Computed values

CaMg2Mn2(CN2)5 (P-1, No. 2) | r²SCAN+rVV10, without spin-orbit coupling, averaged at 300 K, over all directions | mean hole effective mass m_h*: 9.50 m0
NaAgSc2O4 (P2/m, No. 10) | r²SCAN+rVV10, without spin-orbit coupling, averaged at 300 K, over all directions | mean hole effective mass m_h*: 1.02 m0